Calculated properties

| Formula | Symmetry | Functional | Remark | Result |
|---|---|---|---|---|
| CoNi3 | No. 166 | DFT (PBEsol) | doubtful: a label or description may not fit the structure that was computed | elastic constant C11 421.0 GPa; elastic constant C12 159.2 GPa; elastic constant C13 127.3 GPa; elastic constant C33 441.4 GPa; elastic constant C44 98.03 GPa |
| Mg4Pt2PdAu | No. 166 | EAM (force field) | - | elastic constant C11 204.0 GPa; elastic constant C12 97.06 GPa; elastic constant C13 66.37 GPa; elastic constant C33 235.7 GPa; elastic constant C44 23.99 GPa |
| CsYSnCl6 | No. 149 | SevenNet-0 (machine-learned potential) | - | elastic constant C11 16.07 GPa; elastic constant C12 17.42 GPa; elastic constant C13 8.19 GPa; elastic constant C33 9.77 GPa; elastic constant C44 4.07 GPa |
| Fe4Pd5 | No. 139 | r2SCAN meta-GGA | doubtful: the cell is unstable against strain in DFT | elastic constant C11 180.7 GPa; elastic constant C12 218.5 GPa; elastic constant C13 151.1 GPa; elastic constant C33 200.3 GPa; elastic constant C44 -30.04 GPa |
| La3Rh9B2Ge | No. 164 | MACE-MPA-0 (machine-learned potential) | - | elastic constant C11 156.8 GPa; elastic constant C12 124.4 GPa; elastic constant C13 140.3 GPa; elastic constant C33 155.1 GPa; elastic constant C44 49.94 GPa |
| Sr3Ta2O8 | R-3m | SevenNet-0 (machine-learned potential) | - | elastic constant C11 102.7 GPa; elastic constant C12 48.07 GPa; elastic constant C13 70.50 GPa; elastic constant C33 195.8 GPa; elastic constant C44 -6.08 GPa |
| Zn3Al3Ga2 | No. 166 | BEEF-vdW | doubtful | elastic constant C11 55.21 GPa; elastic constant C13 69.65 GPa; elastic constant C33 77.35 GPa; elastic constant C44 10.62 GPa |